Calculated properties

We ran r²SCAN on Ga₂₆.₈Si₁₁O₆₂.₂ glass (remark: a learned potential made the glass) and found that its static relative permittivity εr is 8.358. When Zr₁₃.₈Al₁₂Ti₉.₅O₆₄.₇ glass is calculated with r²SCAN (remark: a learned potential made the glass), the static relative permittivity εr is 20.664. When Al₂₂.₁Si₁₂.₄La₃O₆₂.₅ glass is calculated with r²SCAN (remark: a learned potential made the glass), the static relative permittivity εr is 8.234. When amorphous Si0.54Al0.46O1.49N0.18 is calculated with r²SCAN (remark: a learned potential made the glass), the static relative permittivity εr is 6.161. We ran r²SCAN on In₂₀.₃Al₉.₆Sn₈.₄O₆₁.₇ glass (remark: a learned potential made the glass) and found that its static relative permittivity εr is 13.841. When B₂₅.₁Mg₂₁.₄O₄₂.₂N₁₁.₂ glass is calculated with r²SCAN (remark: a learned potential made the glass), the static relative permittivity εr is 7.511. We ran r²SCAN on tin-silicon-antimony-tellurium glass (8 at.% Sn, 29 at.% Si, 9 at.% Sb and 54 at.% Te) (remark: a learned potential made the glass) and found that its static relative permittivity εr is 17.796. When Si₂₄.₆Zr₅.₃P₃O₆₇.₂ glass is calculated with r²SCAN (remark: a learned potential made the glass), the static relative permittivity εr is 4.869. We ran r²SCAN on amorphous Si92Al8 oxide (remark: a learned potential made the glass) and found that its static relative permittivity εr is 3.910. When amorphous Si50Ca23La20Al7 oxynitride with 37% N is calculated with r²SCAN (remark: a learned potential made the glass), the static relative permittivity εr is 12.482. When Hf₂₁.₁La₈.₆Al₆.₁O₆₄.₂ glass is calculated with r²SCAN (remark: a learned potential made the glass), the static relative permittivity εr is 19.200. We ran r²SCAN+rVV10 on germanium-tellurium-selenium glass (16 at.% Ge, 34 at.% Te and 50 at.% Se) (remark: a learned potential made the glass) and found that its total static dielectric constant is 18.1. When Si₂₁.₉Al₁₂.₄Na₂.₂O₆₃.₅ glass is calculated with r²SCAN (remark: a learned potential made the glass), the static relative permittivity εr is 4.828. When Si₂₀.₁B₁₀.₄Ca₆.₇O₆₂.₇ glass is calculated with r²SCAN (remark: a learned potential made the glass), the static relative permittivity εr is 5.486. We ran r²SCAN on Al₁₀.₈Hf₉.₇Ta₈.₃Y₅.₉O₆₅.₃ glass (remark: a learned potential made the glass) and found that its static relative permittivity εr is 16.381. When Si₀.₆C₀.₄:H glass (35 at.% H, 1.929 g/cc) is calculated with r²SCAN (remark: a learned potential made the glass), the static relative permittivity εr is 7.190.